| Crystal | Symmetry | Theory | ε_1 at 633 nm | Absorptive part ε_2 of the complex permittivity for 633 nm light |
|---|---|---|---|---|
| intermetallic CaAu6Al4 | No. 187 | r²SCAN | -14 | 19 |
| ScRuGa2 | Fm-3m | r²SCAN | 5.4 | 17 |
| ordered Mg1.5Zn3.5Cu | No. 166 | r²SCAN | -25 | 25 |
| intermetallic Nb2NiRh3 | No. 65 | r²SCAN | 6.7 | 40 |
| intermetallic Ca4RhAu | No. 15 | r²SCAN | -6.8 | 11 |
| Hf2W3Si4 (hafnium tungsten silicide) | No. 14 | r²SCAN | -1.4 | 20 |
| La2O (lanthanum oxide) | No. 123 | r²SCAN | -13 | 12 |
| intermetallic Y2ScAg3 | No. 123 | r²SCAN | -3.3 | 6.5 |